{"formula": "orthorhombic Ag2InSn", "sg": "Cmmm", "case": "-1% biaxial strain in the (010) plane", "xc": "r²SCAN+rVV10", "remark": "doubtful", "electronic DOS in a window of about ±0.2 eV centered on the Fermi energy [states/eV per atom]": 0.268}
{"formula": "HfTiSiGe", "sg": "Pmma", "xc": "r2SCAN", "atomic volume [Å³ per atom]": 16.8}
{"formula": "LaCo2As2", "sg": "I4/mmm", "xc": "LDA", "N(EF) [states/eV per atom]": 0.552, "spin polarization near EF [%]": -1.95, "maximum local spin moment [μ_B]": 0.783}
{"formula": "tetragonal Hg3STe2", "sg": "I-4m2", "xc": "MACE-MPA-0 (machine-learned potential)", "arithmetic mean of the Voigt and Reuss shear moduli [GPa]": 14.64, "modulus of elasticity (Hill average) [GPa]": 38.97, "C11 [GPa]": 64.50, "C12 [GPa]": 19.46, "C13 [GPa]": 32.47, "C33 [GPa]": 47.89}
{"formula": "hexagonal Ga2TeSe", "sg": "P-6m2", "case": "-2.4% uniaxial strain along [11-20], other dimensions held", "xc": "PBE+D3(BJ)", "hole eff. mass (directional harmonic avg.) [mₑ]": 0.132, "energy difference ΔE with respect to the unstrained lattice [meV per atom]": 4.558, "stress along the uniaxial loading direction (positive for tension) [GPa]": -2.121}
{"formula": "tetragonal LaFePtSi2", "sg": "I-4m2", "xc": "RPBE", "calculated bandgap energy [eV]": 0.00}
{"formula": "monoclinic Ti2NbVO8", "sg": "Cm", "case": "+2% biaxial strain in the (001) plane", "xc": "PET-OMat-S+D3(BJ) (machine-learned potential)", "atomic volume [Å³ per atom]": 13.1}
{"formula": "AuAlTeSe", "sg": "Pmm2", "xc": "r²SCAN+rVV10", "remark": "doubtful: it includes the strain energy of another functional's geometry", "heat of formation [eV per atom]": -0.27}
{"formula": "orthorhombic HfZr2Ti2N5", "sg": "Immm", "xc": "PET-OMat-S (machine-learned potential)", "heat of formation [eV per atom]": -1.77}
{"formula": "orthorhombic VNbO4", "sg": "Cmmm", "case": "-0.5% biaxial strain in the (100) plane", "xc": "PBEsol", "magnetization M [μB per atom]": 0.31}
{"formula": "Ti4NbN5", "sg": "R-3m", "case": "-1.5% uniaxial strain along [0001]", "xc": "LDA", "electronic DOS in a window of about ±0.2 eV centered on the Fermi energy [states/eV per atom]": 0.378, "energy difference ΔE with respect to the unstrained lattice [meV per atom]": 2.890, "stress along the uniaxial loading direction (positive for tension) [GPa]": -6.091}
{"formula": "orthorhombic GdCuZn", "sg": "Imm2", "xc": "LDA", "electronic DOS in a window of about ±0.2 eV centered on the Fermi energy [states/eV per atom]": 0.895, "spin polarization near EF [%]": -6.10, "maximum local spin moment [μ_B]": 6.937}
{"formula": "YInAlN3", "sg": "I4mm", "case": "at 5 GPa", "xc": "LDA", "atomic volume [Å³ per atom]": 11.5}
{"formula": "Ga3AlP2As2", "sg": "Cm", "case": "+1.5% uniaxial strain along [001], other dimensions held", "xc": "PBE+D3(BJ)", "energy difference ΔE with respect to the unstrained lattice [meV per atom]": 2.245, "stress along the uniaxial loading direction (positive for tension) [GPa]": 2.153}
{"formula": "moly disulfide", "case": "two-dimensional (2D) nanosheet", "xc": "rSCAN", "work function Φ [eV]": 6.06}
{"formula": "tetragonal Ca3Zr3Sn2C2", "sg": "P-4m2", "case": "+1% biaxial strain in the (100) plane, other dimensions held", "xc": "PBE", "electronic DOS in a window of about ±0.2 eV centered on the Fermi energy [states/eV per atom]": 0.546, "energy difference ΔE with respect to the unstrained lattice [meV per atom]": 2.682, "⟨σ∥⟩ (tension positive) [GPa]": 1.925}